Rh$_4$Zr$_3$As$_4$ (Pm, No. 6) by HSE06 hybrid DFT → theoretical electronic band gap 0.00 eV
BaV10S16 (P-1) by r2SCAN meta-GGA → C24 3.0 GPa, C25 -1.6 GPa, C26 -8.0 GPa, C34 9.6 GPa, C35 -1.1 GPa, C36 -1.7 GPa
Y$_3$Sr (P$\bar{6}$m2, No. 187) by r2SCAN meta-GGA → DOS at E$_F$ 0.82 per eV per atom
LiKSbCl$_6$ (P$\bar{3}$1c, No. 163) by r²SCAN+rVV10 → E$_{form}$ -1.51 eV atom⁻¹
chromium thiophosphate (P$\bar{1}$, No. 2) by r²SCAN+rVV10 → zz component of the Cr electric-field-gradient tensor in its principal axis system 0.82 ×10²¹ V/m², electric field gradient asymmetry η at the chromium nucleus 0.22, Cr NQCC (absolute value) 2.96 MHz, highest-frequency Cr NQR line 1.49 MHz, zz component of the P electric-field-gradient tensor in its principal axis system -3.27 ×10²¹ V/m², electric field gradient asymmetry η at the phosphorus nucleus 0.42
SrSiH (R$\bar{3}$m, No. 166) by r2SCAN meta-GGA → ħω_p (intraband, unscreened) 2.08 eV, minimum Drude plasma frequency over polarization directions 0.73 eV, lowest plasmon energy ħω_pl 12.70 eV, interband threshold energy E$_{ib}$ 0.57 eV, α$_s$ (opaque sample) 69 %, visible light transmittance of a 10 nm film 50 %
Ir$_4$RuNi (Pmmm, No. 47) by r2SCAN meta-GGA → Ir–Ir nearest-neighbor distance 2.57 angstrom, closest Ni–Ir contact distance 2.64 angstrom, closest Ru–Ir contact distance 2.69 angstrom
Ir$_4$Sc$_4$Y$_5$ (I4/m, No. 87), Mössbauer hyperfine parameters of 193Ir by r2SCAN meta-GGA → iridium isomer shift referenced to metallic iridium 2.39 mm/s